We ran r2SCAN on a Zn atom (bonded to 4 O; 3.98 Å from the defect) (the higher in shift of 2 such) at an O vacancy (charge +2; the missing O was bonded to 3 In and 1 Zn; nearest metals In at 2.2 Å, Zn at 2.4 Å, In at 2.4 Å, In at 2.5 Å and Zn at 2.8 Å) in amorphous multicomponent oxide with In, Ga and Zn cations in a mole ratio of 2:1:3 (remark: not checked against measurements; a learned potential made the glass; without the cell's charged background, about 0.2 eV higher per unit of positive charge; with the core hole its sign may differ) and found that its initial-state Zn 1s core-level shift (CLS) from the mean Zn binding energy in the defect-free film is 0.52 eV and its initial-state contribution to the Zn 1s binding energy shift, referenced to the same atom with no defect present is -0.07 eV.

When a Zn atom (bonded to 5 O; to 6 O without the defect; 3.84 Å from the defect) at interstitial H (charge +1; as a hydroxyl; nearest metals Ga at 2.3 Å, Ga at 2.8 Å, Ga at 2.9 Å, Zn at 2.9 Å and Ga at 3.1 Å) in gallium zinc oxide (amorphous, 5 Ga per 1 Zn) is calculated with r2SCAN (remark: not checked against measurements; a learned potential made the glass; without the cell's charged background, about 0.2 eV higher per unit of positive charge; with the core hole its sign may differ), the initial-state Zn 1s core-level shift (CLS) from the mean Zn binding energy in the defect-free film is -0.11 eV and the initial-state contribution to the Zn 1s binding energy shift, referenced to the same atom with no defect present is -0.03 eV.

When a Zn atom (neighbours O at 1.89, 1.97, 2.01 and 2.02 Å; nearest metal Zn at 2.80 Å; 3.1 Å from the defect) at interstitial H (charge +1; as a hydroxyl; nearest metals Ga at 2.4 Å, Zn at 2.4 Å, Zn at 2.5 Å, Zn at 2.9 Å and Zn at 3.0 Å) in gallium zinc oxide (amorphous, 1 Ga per 2 Zn) is calculated with r2SCAN (remark: not checked against measurements; a learned potential made the glass; includes a lasting rearrangement of the glass; without the cell's charged background, about 0.2 eV higher per unit of positive charge; with the core hole its sign may differ), the initial-state Zn 1s core-level shift (CLS) from the mean Zn binding energy in the defect-free film is 0.14 eV and the initial-state contribution to the Zn 1s binding energy shift, referenced to the same atom with no defect present is 0.31 eV.

When a Zn atom (neighbours O at 1.95, 1.98, 1.99 and 2.07 Å; nearest metal Zn at 2.81 Å; 2.43 Å from the defect) at interstitial H (charge +1; as a hydroxyl; nearest metals Zn at 2.4 Å, Zn at 2.4 Å, Zn at 2.6 Å, In at 2.6 Å and In at 2.9 Å) in indium zinc oxide (amorphous, 1 In per 3 Zn) is calculated with r2SCAN (remark: not checked against measurements; a learned potential made the glass; without the cell's charged background, about 0.2 eV higher per unit of positive charge; with the core hole its sign may differ), the initial-state Zn 1s core-level shift (CLS) from the mean Zn binding energy in the defect-free film is -0.04 eV and the initial-state contribution to the Zn 1s binding energy shift, referenced to the same atom with no defect present is 0.41 eV.

When a Zn atom (bonded to 4 O; 3.76 Å from the defect) at an O vacancy (charge 0; the missing O was bonded to 2 In and 2 Zn; nearest metals In at 1.5 Å, Zn at 1.8 Å, Zn at 2.2 Å, Ga at 3.0 Å and In at 3.1 Å) in amorphous multicomponent oxide with In, Ga and Zn cations in a mole ratio of 1:1:4 is calculated with r2SCAN (remark: not checked against measurements; a learned potential made the glass; with the core hole its sign may differ), the initial-state Zn 1s core-level shift (CLS) from the mean Zn binding energy in the defect-free film is -0.33 eV and the initial-state contribution to the Zn 1s binding energy shift, referenced to the same atom with no defect present is -0.19 eV.

We ran r2SCAN on a Zn atom (bonded to 4 O; 3.74 Å from the defect) at an O vacancy (charge +2; the missing O was bonded to 3 Ga; nearest metals Ga at 1.7 Å, Ga at 1.9 Å, Ga at 2.5 Å, Ga at 3.3 Å and Zn at 3.3 Å) in amorphous Ga-Zn oxide (Ga:Zn = 2:1) (remark: not checked against measurements; a learned potential made the glass; includes a lasting rearrangement of the glass; without the cell's charged background, about 0.2 eV higher per unit of positive charge; with the core hole its sign may differ) and found that its initial-state Zn 1s core-level shift (CLS) from the mean Zn binding energy in the defect-free film is 0.61 eV and its initial-state contribution to the Zn 1s binding energy shift, referenced to the same atom with no defect present is 0.22 eV.

We ran r2SCAN on a Zn atom (bonded to 4 O; 3.25 Å from the defect) at an O vacancy holding two H (charge 0; as two H on metals; the missing O was bonded to 3 In and 1 Ga; nearest metals Ga at 1.9 Å, In at 2.3 Å, In at 2.4 Å, In at 2.8 Å and Zn at 3.3 Å) in low-density a-InGaZnO$_4$ (ρ = 5.53 g/cm³) (remark: not checked against measurements; a learned potential made the glass; includes a lasting rearrangement of the glass; with the core hole its sign may differ) and found that its initial-state Zn 1s core-level shift (CLS) from the mean Zn binding energy in the defect-free film is -0.07 eV and its initial-state contribution to the Zn 1s binding energy shift, referenced to the same atom with no defect present is -0.61 eV.

We ran r2SCAN on a Zn atom (bonded to 4 O; 3.88 Å from the defect) at an O vacancy (charge 0; the missing O was bonded to 2 Ga and 2 Zn; nearest metals Ga at 1.3 Å, Zn at 1.8 Å, Zn at 2.0 Å, Ga at 2.4 Å and Ga at 3.2 Å) in amorphous multicomponent oxide with In, Ga and Zn cations in a mole ratio of 1:2:1 (remark: not checked against measurements; a learned potential made the glass; includes a lasting rearrangement of the glass; with the core hole its sign may differ) and found that its initial-state Zn 1s core-level shift (CLS) from the mean Zn binding energy in the defect-free film is 0.21 eV and its initial-state contribution to the Zn 1s binding energy shift, referenced to the same atom with no defect present is -0.01 eV.